DFT results

1. In4NP2As [Pmm2]: LDA average DOS within approximately ±0.4 eV of the Fermi level 0.049 states/eV per atom
2. PtPd9Ag2 [P4/mmm, tetragonal], point defect Zn_Ag, sublattice concentration 1/4: PBEsol average DOS within approximately ±0.4 eV of the Fermi level 1.277 states/eV per atom
3. BaSrAg6In [P3m1, trigonal]: HSE06 average DOS within approximately ±0.4 eV of the Fermi level 0.369 states/eV per atom, largest normal-mode wavenumber at the simulation cell's Brillouin-zone center 131.2 cm⁻¹, mixing energy relative to Sr2Ag6In and Ba2Ag6In in the P-3m1 structure 2.365 meV/atom
4. Hf2Zr2VN5 [R-3m, rhombohedral], point defect O_N (next to 3 Hf and 3 Zr), sublattice concentration 1/20: PBEsol (remark: doubtful: the cells may differ in a second way, such as a distortion that only some of them made, so their differences needn't come from the stated change) average DOS within approximately ±0.4 eV of the Fermi level 0.398 states/eV per atom
5. NiCu3O6 [Cmmm, orthorhombic], point defect H_O (4-fold site), sublattice concentration 1/18: r2SCAN+rVV10 (remark: doubtful: differences from other cells or methods may come from unequal k-meshes, smearings or other settings) average DOS within approximately ±0.4 eV of the Fermi level 0.342 states/eV per atom, net spin magnetization integrated over the cell 10.01 Bohr magnetons, largest atomic spin magnetic moment 0.968 Bohr magnetons
6. BaAuGe [P6_3/mmc, hexagonal], point defect Rb_Ba, 5.56% Rb substitution: r²SCAN average DOS within approximately ±0.4 eV of the Fermi level 0.684 states/eV per atom
7. PdAu4InSn2 [Pm, monoclinic]: PBEsol average DOS within approximately ±0.4 eV of the Fermi level 0.330 states/eV per atom
8. CaYPd4Ga2 [P-6m2]: PBEsol average DOS within approximately ±0.4 eV of the Fermi level 0.482 states/eV per atom
9. ScAgCuIn [F-43m, cubic], point defect Pt_Cu, sublattice concentration 1/8: r²SCAN average DOS within approximately ±0.4 eV of the Fermi level 0.386 states/eV per atom
10. RhPt3Al4 [R3, rhombohedral]: MS-B86bl average DOS within approximately ±0.4 eV of the Fermi level 0.415 states/eV per atom
11. NiGaSi2O6 [R3]: optB86b-vdW+SOC average DOS within approximately ±0.4 eV of the Fermi level 0.302 states/eV per atom, largest atomic spin magnetic moment 1.180 Bohr magnetons, maximum absolute site-resolved orbital moment m_orb 0.137 Bohr magnetons
12. In5AlN3As3 [Cm, monoclinic], point defect V_In⁰ (site 2 of 5), cell size N_atoms = 36: mBEEF average DOS within approximately ±0.4 eV of the Fermi level 0.208 states/eV per atom
13. TiNb2C2 [C2/c], P substituting for C, 1 in 12: PBEsol average DOS within approximately ±0.4 eV of the Fermi level 0.528 states/eV per atom
14. Ag2NiAu [Cmmm, orthorhombic]: LDA average DOS within approximately ±0.4 eV of the Fermi level 0.969 states/eV per atom
15. Hf2NiSi2 [C2/m, monoclinic], point defect V_Hf⁰ (8-fold site), cell size N_atoms = 30: r2SCAN+rVV10 (remark: doubtful: the average over energy may be far from the value at the Fermi level itself, and can even change the other way) average DOS within approximately ±0.4 eV of the Fermi level 0.462 states/eV per atom
16. La2Ni4InGa3 [P-4m2, tetragonal], point defect Ga_La⁰, cell size N_atoms = 30: optPBE-vdW average DOS within approximately ±0.4 eV of the Fermi level 0.710 states/eV per atom
17. Eu3Cu2Zn2P4 [P-3m1, trigonal], point defect P_Cu⁰, cell size N_atoms = 33: HSE12s average DOS within approximately ±0.4 eV of the Fermi level 0.079 states/eV per atom, spin polarization near the Fermi level 53.08 %, net spin magnetization integrated over the cell 63 Bohr magnetons, largest atomic spin magnetic moment 6.954 Bohr magnetons
18. FePtPdCu [I-4m2, tetragonal]: vdW-DF2 average DOS within approximately ±0.4 eV of the Fermi level 0.634 states/eV per atom, spin polarization near the Fermi level -50.45 %, largest atomic spin magnetic moment 3.032 Bohr magnetons
19. Mn5Si3-type Zr5Si3, point defect Bi_Zr (8-fold site), 3.33% Bi substitution: vdW-DF3-opt1 average DOS within approximately ±0.4 eV of the Fermi level 0.586 states/eV per atom
20. Fe3PtPd2 [Pmmm, orthorhombic], point defect V_Pd⁰, cell size N_atoms = 36: SOGGA average DOS within approximately ±0.4 eV of the Fermi level 0.838 states/eV per atom, spin polarization near the Fermi level -57.54 %, net spin magnetization integrated over the cell 59.96 Bohr magnetons, largest atomic spin magnetic moment 3.032 Bohr magnetons
21. Sn3Ge2S2Se8 [P-3m1], P substituting for S, 1 in 6: rVV10 average DOS within approximately ±0.4 eV of the Fermi level 0.399 states/eV per atom
22. Nb2PtSi2 [C2/m, monoclinic], point defect Co_Pt, sublattice concentration 1/6: r²SCAN average DOS within approximately ±0.4 eV of the Fermi level 0.399 states/eV per atom
23. Sr2Pd3InGe4 [C222], Si substituting for Ge (site 2 of 3), 1 in 12: r²SCAN average DOS within approximately ±0.4 eV of the Fermi level 0.398 states/eV per atom
24. Zr2V3Al [R-3m, rhombohedral]: PBEsol average DOS within approximately ±0.4 eV of the Fermi level 1.502 states/eV per atom, Voigt–Reuss–Hill shear modulus 42.30 GPa, Young's modulus E in the Hill approximation 115.3 GPa, C11 188.9 GPa, C12 130.2 GPa, C13 98.90 GPa